{"formula": "Sc-doped monoclinic ZrO2 (P21/c) with Sc on 6.25% of cation sites and charge-compensating vacancies on 1.56% of O sites", "case": "on a (111) polar-phase template at +2% epitaxial strain, in its own energetically favored orientation, one Zr30Sc2O63 quasirandom configuration", "xc": "LDA", "remark": "not checked against measurements", "relative energy with respect to the ferroelectric Pca2_1 film [meV per formula unit]": -8.1}
{"formula": "a-Al2O3 slab with 7.2 surface OH per nm²", "case": "reaction SiMe3Cl → SiMe3* + Cl* (SiMe3Cl = chlorotrimethylsilane), at a gas pressure of 10 Pa, in a 1.11 nm² simulation cell", "xc": "transition-state theory on r2SCAN+rVV10", "remark": "this method missed its lab check on sticking probabilities; one patch of a glass that a learned potential made; the product can fall back, so it assumes a further step that takes 1 s; the slab has a lower form; with estimated vibrations", "log10(r_net / s⁻¹) per site at 150 °C, competing reactions neglected": -9.5, "log10(r_net / s⁻¹) per site at 250 °C, competing reactions neglected": -10.4, "log10(r_net / s⁻¹) per site at 350 °C, competing reactions neglected": -11.1, "log10(r_net / s⁻¹) per site at 450 °C, competing reactions neglected": -11.5}
{"formula": "α-quartz SiO2(0001) with 9.7 geminal silanols per nm²", "case": "C atom (bonded to 3 H and Ga; one of 3 alike) of intact adsorbed GaMe3, coverage 0.70 per nm²", "xc": "PBEsol ΔSCF on r2SCAN+rVV10 geometries", "remark": "not checked against measurements", "ΔBE(C 1s) vs. C bonded to 3 H and Ga in GaMe3(g) [eV]": -0.91}
{"formula": "Si-I", "case": "nitrogen–fluorine defect pair (N_Si–F_i), charge 0, C1 but nearly Cs symmetry, local vibrational mode: the 2nd highest of 3", "xc": "r2SCAN", "mode kinetic energy fraction on the defect N": 0.79, "fractional contribution to the mode kinetic energy from a Si neighbour 1.82 Å away from the N of the defect": 0.10, "fractional contribution to the mode kinetic energy from a Si neighbour 1.83 Å away from the N of the defect": 0.09, "displacement angle θ relative to ⟨110⟩ (defect N) [deg]": 2}
{"formula": "InGaZnO4 in a low-density amorphous state at 5.24 g/cm³", "case": "O atom (bonded to 2 In and 1 Ga; 3.99 Å from the defect) at an O vacancy holding two H (charge 0; as two H on metals; the missing O was bonded to 2 In and 2 Zn; nearest metals Zn at 2.1 Å, In at 2.2 Å, Zn at 2.6 Å, In at 3.2 Å and Ga at 3.4 Å)", "xc": "LAK on r2SCAN geometries", "remark": "such values missed their lab check; a learned potential made the glass; includes a lasting rearrangement of the glass", "NQCC C_Q for ¹⁷O [MHz]": 4.62}
{"formula": "single gas-phase pair of neutral In and I atoms", "case": "lowest state found, head-on (180° c.m. scattering), c.m. energies", "xc": "scalar-relativistic MP2", "remark": "not checked against measurements", "minimum interatomic separation R_min in a collision at 1 eV [Å]": 2.034, "minimum interatomic separation R_min in a collision at 3 eV [Å]": 1.952, "minimum interatomic separation R_min in a collision at 10 eV [Å]": 1.776, "minimum interatomic separation R_min in a collision at 30 eV [Å]": 1.540, "minimum interatomic separation R_min in a collision at 100 eV [Å]": 1.250, "minimum interatomic separation R_min in a collision at 300 eV [Å]": 1.001}
{"formula": "adsorbate-free Ru(0001)", "case": "loss peak (mostly the C-H stretch of CH3 bonded to N; the 3rd highest in wavenumber of 3 such) in the infrared difference spectrum (after less before, reacting groups only, field normal to the surface, 20 cm-1 line width) of the step NMe2* + H* → HNMe2 (earlier: HNMe2 dissociates at a bond to H), cell area 1.0 nm²", "xc": "r2SCAN+rVV10", "remark": "not checked against measurements; the product may have lower forms", "IR intensity loss per cell (equivalent single line of the same peak height) [km/mol]": 10}
{"formula": "4-formula-unit perovskite SrTiO3 cell containing 1 In and 1 Nb in place of Ti atoms", "case": "most favorable arrangement found, cell and ions relaxed, space group P1, referred to pseudo-cubic axes a ≤ b ≤ c", "xc": "LDA", "remark": "the same calculation in r2SCAN+rVV10 missed its lab check; functionals disagree on how polar it is; the cell is polar, so this may be a frozen ferroelectric's response; omits the quantum motion that keeps real SrTiO3 non-polar", "soft TO mode frequency for E ∥ a [cm⁻¹]": 95, "soft-mode frequency along the b axis [cm⁻¹]": 41, "soft TO mode frequency for E ∥ c [cm⁻¹]": 41, "proportion of the ionic dielectric response along a arising from the soft phonon": 0.30, "fraction of the b-axis ionic permittivity due to the soft mode": 0.23, "soft-mode fraction of the ionic dielectric constant along c": 0.10}
{"formula": "reaction NbH3Cp2* → NbH2Cp2* + H* on Si-terminated NbSi2(10-12)", "xc": "r2SCAN+rVV10//rev-vdW-DF2", "remark": "this method puts whole depositions too far uphill", "ΔE_rxn (species adsorbed separately) [eV]": -1.20}
{"formula": "gas-phase ion-pair formation e⁻ + WO2Me2 → W(O)Me2⁺ + O⁻ + e⁻", "xc": "ωB97M-V//ωB97X-D3(BJ)", "remark": "not checked against measurements", "0 K thermochemical threshold energy [eV]": 13.48}
{"formula": "amorphous Si3N4 film surface with NH2 and NH site densities of 4.3 and 4.3 nm⁻², respectively", "case": "Si2H6 adsorbed, 1.16 nm² supercell", "xc": "r2SCAN+rVV10", "remark": "one patch of a glass that a learned potential made; the slab has a lower form", "shift in the slab cell's dipole moment caused by adsorption (positive end towards vacuum counted as positive) [e Å]": -0.13, "ZPVE contribution to the adsorption energy [eV]": 0.05, "ΔS_ads^harm at 250 °C, 1 bar [J/(mol K)]": -146}
{"formula": "N atom adsorbed on the clean W(110) surface", "case": "surface concentration 0.88E14 cm-2", "xc": "r2SCAN+rVV10", "shortest adsorbate–surface N–W distance [Å]": 1.95}
{"formula": "B monomer on monolayer MoS2", "xc": "r2SCAN+rVV10", "distance to the closest S atom at the transition state for the easiest surface hop [Å]": 1.81, "adatom height at the transition state of the easiest hop, relative to the clean surface's outermost atom [Å]": 0.13, "Bader charge in the transition state (TS) of the easiest hop [e]": 1.17, "abs(m_s) of the adatom from Hirshfeld partitioning, saddle point of the lowest-barrier hop [μ_B]": 0.03}
{"formula": "one oxygen atom replacing a host atom 4.0 Å beneath the (0001) face of ferromagnetic cobalt", "case": "O does not stay on-site when relaxed", "xc": "rev-vdW-DF2", "remark": "this method missed its lab check on pure metals", "O-for-Co replacement energy (reservoirs: gaseous H2O minus H2, ferromagnetic bulk Co) [eV]": 3.04}
{"formula": "bare Ru(0001) versus amorphous HfO2 with 6.7 OH per nm²", "case": "initial uptake of HfI4 after the inhibitor acetylacetone (enol) (100 Pa; a full layer wherever it stays), precursor at 10 Pa", "xc": "transition-state theory on optB88-vdW//r2SCAN+rVV10 (no better than guessing on published processes)", "remark": "r2SCAN+rVV10 missed its lab check on sticking probabilities; first steps on ideal surfaces, not a film's selectivity; one patch of a glass that a learned potential made; this approach missed its lab check on selectivity; uptake on HfO2 is rough; uptake on Ru(0001) is rough", "decadic logarithm of the uptake rate ratio r(Ru(0001))/r(HfO2) at 150 °C": 10.2, "decadic logarithm of the uptake rate ratio r(Ru(0001))/r(HfO2) at 250 °C": 9.3}
{"formula": "unsupported 8-cation-layer (110) slab cleaved from ferroelectric o-HfO2 (Pca21)", "case": "polar c axis, 1 O replaced with Cl (2 Cl per O) on each face of a 36 Å² surface cell", "xc": "LDA on r2SCAN+rVV10 geometries", "remark": "not checked against measurements", "γ_surf (mean of both faces, relative to the crystal and free HCl and H2O at 0 K) [J/m^2]": 0.70, "relative energy ΔE with the bulk m-phase (P21/c) and isolated HCl and H2O at 0 K as reference states [meV per cation]": 248.8, "bulk energy of the parent phase with respect to monoclinic P21/c bulk [meV per cation]": 48.6, "reaction energy relative to the bare film per O replaced by 2 Cl, consuming HCl and releasing H2O (negative if favorable) [eV]": -2.663, "absolute value of the vacuum-level discontinuity across the film [eV]": 0.01}
{"formula": "H-covered Si0.5Ge0.5(001) 2×1 surface, epitaxially strained by −2.0% to match Si", "case": "reaction Si3H8(g) + H* → SiH3* + Si2H6(g) (exchange with a surface group; the molecule's Si atom gives one of its own H atoms to the leaving group, and takes the surface's) at a surface Si atom, 2.36 nm² surface cell", "xc": "transition-state theory on rev-vdW-DF2//r2SCAN+rVV10", "remark": "not checked against measurements; a higher saddle may lie on the way; one random arrangement of the alloy", "base-10 logarithm of the per-site rate (s⁻¹, per free site) of barrier crossing from the gas at 1 Torr and 400 °C": -9.6, "base-10 logarithm of the per-site rate (s⁻¹, per free site) of barrier crossing from the gas at 1 Torr and 600 °C": -7.0, "base-10 logarithm of the per-site rate (s⁻¹, per free site) of barrier crossing from the gas at 1 Torr and 800 °C": -5.4, "base-10 logarithm of the per-site rate (s⁻¹, per free site) of barrier crossing from the gas at 1 Torr and 1000 °C": -4.2, "log10 of the surface reaction rate constant in s⁻¹, starting from the adsorbed state, at 400 °C": -0.6, "log10 of the surface reaction rate constant in s⁻¹, starting from the adsorbed state, at 600 °C": 2.5}
{"formula": "nitrogen incorporated in place of oxygen in an amorphous oxide of In, Ga and Zn in the atomic ratio 1:4:1", "case": "at the oxygen site whose three bonds to gallium measured 1.81, 1.93 and 1.94 Å before defect formation", "xc": "DD-PBE0", "remark": "a learned potential made the glass; not checked against measurements, and a related check on crystals missed; a single hole may be bound too weakly; one site in one model; includes a lasting rearrangement of the glass", "(-1/0) level's depth below the conduction band minimum [eV]": 2.21, "acceptor ionization energy (-1/0) [eV]": 2.13}
{"formula": "*MoO2Cl2 + *H → *MoO2Cl + *HCl over Mo/N-terminated β-phase Mo2N(001)", "xc": "RPBE//rev-vdW-DF2", "remark": "this method puts whole depositions too far uphill", "ΔE_rxn (species adsorbed separately) [eV]": 2.10}
{"formula": "a free-standing (101) film of 6 cation layers cut from tetragonal (P42/nmc) HfO2", "case": "indexed on a 3.6 × 3.6 × 5.2 Å cell, bare, doped with 2 Sm for Hf and 1 O vacancy per 45 Å² cell, dopants in the middle layers", "xc": "one-shot HSE06 on r2SCAN+rVV10 orbitals and geometries", "remark": "not checked against measurements; the doped film is only metastable; the k-mesh can miss a band edge; 4f levels left out", "ionisation energy I measured to the upper of the slab's two vacuum levels [eV]": 7.90, "ionization potential (IP) at the face with the lower vacuum level [eV]": 7.45, "higher-vacuum-level-side electron affinity [eV]": 2.51, "lower-vacuum-level-side electron affinity [eV]": 2.06, "calculated VBM–CBM gap (counting any surface states) [eV]": 5.39}
{"formula": "aqueous Ti(OH)3-OTi(OH)3 + H2SO4 reaction (Ti–O cleavage, TiO2 cluster model)", "case": "3 extra explicit H2O, [preassociated etchant] = 1 M, via initial coordination of the entering group to the metal", "xc": "PBE0-D3(BJ)/SMD//B3LYP-D4", "remark": "this method missed its lab check; in ωB97M-V/SMD it lies below a neighboring minimum, so is no barrier from that side; includes the metal's uptake of water; the metal may hold too few waters; forms with a further bridge, which can be much lower, were left out", "Gibbs free energy change ΔG on going from the separated reactants to the second TS (Ti–O scission) at 25 °C [kJ mol⁻¹]": -8.4}
{"formula": "interstitial H in amorphous In-Ga-Zn oxide (In:Ga:Zn = 5:1:6)", "case": "mean over samples", "xc": "DD-PBE0", "remark": "a learned potential made the glass; not checked against measurements; some of its traps are shallow in r2SCAN, and may ionise in a larger cell", "(+1/-1) charge transition level below the conduction band minimum, between the most stable site of each charge state [eV]": -0.36}
{"formula": "bare Mo(110)", "case": "surface Mo atom (bonded to 10 Mo, and to C of the adsorbate; level with the adsorbate-free surface's top heavy atom) beside intact adsorbed benzaldehyde, coverage 0.89 per nm²", "xc": "PBEsol ΔSCF on r2SCAN+rVV10 geometries", "remark": "its lab check passed, but had no case like this", "Mo 3d5/2 binding energy (referenced to the Fermi level, calibrated to one measured line) [eV]": 227.71, "Mo 3d5/2 CLS relative to the substrate component [eV]": -0.19}
{"formula": "aqueous cleavage of the Si-O bond of Si(OCH3)2(CH=CH2)-OCH3 by acid hydrolysis with H3O⁺", "case": "3 extra explicit H2O, [etchant] = 1 M, associative pathway", "xc": "PBE0-D3(BJ)/SMD//B3LYP-D4", "remark": "this method missed its lab check; probably too high, as the hydronium must stay beside the bond", "G(reactant complex) − G(separated reactants) at 25 °C [kJ mol⁻¹]": 14.9, "Gibbs energy of activation for TS1 measured from the separated reactants (Si-O formation and H transfer, 25 °C) [kJ mol⁻¹]": 82.8, "Gibbs free energy of the intermediate (adduct) relative to the separated reactants at 25 °C [kJ mol⁻¹]": 69.2, "ΔG‡ of the second TS (Si–O scission with H transfer, 25 °C) measured from the separated reactants [kJ mol⁻¹]": 69.5, "ΔG_PC relative to isolated reactants (T = 25 °C) [kJ mol⁻¹]": 11.5}
{"formula": "hydroxylated β-Ga2O3(010), with 5.8 terminal OH and 5.8 bridging OH per nm², after replacing 11.6 OH per nm² by Br", "case": "reaction OH(surface) + HBr(g) → Br(surface) + H2O(g), 1.37 nm² cell", "xc": "r2SCAN+rVV10", "remark": "not checked against measurements; a rebuilt layer, which a real surface needn't reach", "mean ΔE_rxn from zero up to this coverage [eV]": -0.05, "mean energy of reaction for raising the coverage from 8.7 per nm² to this value [eV]": 0.43}
{"formula": "CH3N adsorbed on Si-terminated CoSi2(111) precovered with 13.5 Si per nm²", "case": "1.12 nm² cell", "xc": "rev-vdW-DF2", "remark": "this method missed its lab check on clean surfaces; the surface itself rearranges", "E_form (ref. CH4(g), NH3(g), H2(g)) [eV]": 0.21, "coverage-induced change in adsorption energy from the clean surface (positive if weaker) [eV]": -0.88}
{"formula": "AlN(0001), with NH2 on three in four of the top Al atoms and NH3 on the rest", "case": "band of the symmetric N-H stretch of weakly hydrogen-bonded NH2 bonded to Al (6 modes per cell), 1.0 nm² cell", "xc": "PBEsol", "remark": "not checked against measurements; the slab has an unscreened polarization field; rough, from few k-points", "infrared intensity per cell, sum of the two in-plane polarizations [km/mol]": 240}
{"formula": "adsorbate-free Ir(111)", "case": "surface Ir atom (bonded to 9 Ir, and to C and Mg of the adsorbate; 0.1 Å above the adsorbate-free surface's top heavy atom) beside intact adsorbed MgCp2, areal coverage of 0.98 per square nanometer", "xc": "RPBE ΔSCF on r2SCAN+rVV10 geometries", "remark": "its lab check passed, but had no case like this; partly dissociated, with a bond stretched by over 18%", "Ir 4f7/2 binding energy (referenced to the Fermi level, calibrated to one measured line) [eV]": 60.53, "Ir 4f7/2 CLS relative to the substrate component [eV]": -0.27}
{"formula": "a-GaZnO (Ga:Zn = 2:1)", "case": "O atom (bonded to 2 Ga and 1 Zn; 3.03 Å from the defect) at interstitial H (charge -1; as H on metal; nearest metals Zn at 1.7 Å, Zn at 1.8 Å, Zn at 1.9 Å, Ga at 3.1 Å and Ga at 3.5 Å)", "xc": "HSE06 on r2SCAN geometries", "remark": "such values missed their lab check; a learned potential made the glass; usually not the lowest form at this charge; includes a lasting rearrangement of the glass", "NQCC C_Q for ¹⁷O [MHz]": 6.32}
{"formula": "In-Ga-Zn oxide (amorphous, 1:2:1 metal atomic ratio)", "case": "Ga atom (bonded to 4 O; 3.58 Å from the defect) at an O vacancy (charge +2; the missing O was bonded to 1 In, 2 Ga and 1 Zn; nearest metals Ga at 2.4 Å, Zn at 2.5 Å, In at 2.5 Å, Ga at 2.8 Å and Ga at 3.6 Å)", "xc": "LAK on r2SCAN geometries", "remark": "such values missed their lab check; a learned potential made the glass; the sign means little, as η is near 1", "⁷¹Ga quadrupole coupling constant (C_Q) [MHz]": 19.2}
{"formula": "Sr impurity replacing Hf at the 180° DW on (100) in the polar o-phase (Pca2_1) of HfO2", "case": "tetragonal order parameter of equal sign on both sides, polar layers in registry, charge q = -2, defect at (0, 0, 0) referred to the nonpolar parent cell, 51 Å² of wall per defect, wall moves by O shifting within its tetrahedral cation cage", "xc": "LDA on r2SCAN+rVV10 geometries", "remark": "not checked against measurements; the fixed cell favours places midway through a step; depends on the cell's width; uncorrected for its images' field, which can attract the wall", "migration barrier for the domain-wall step through the defect, easier direction [eV]": 0.021, "barrier to the wall stepping through the defect in the less favorable direction [eV]": 0.022, "overall activation energy for the domain wall to cross the defect, easier direction [eV]": 0.474, "highest overall energy barrier for domain-wall motion past the defect in the harder direction [eV]": 0.483}
{"formula": "polar orthorhombic (Pca21) HfO2 with Mg on 6.25% of the cation sites and compensating vacancies on 3.12% of the O sites", "case": "stress-free, one quasi-random Hf30Mg2O62 cell", "xc": "r2SCAN", "remark": "not checked against measurements", "cell length a [Å]": 5.220, "b lattice parameter [Å]": 5.035, "c-axis lattice parameter [Å]": 5.074}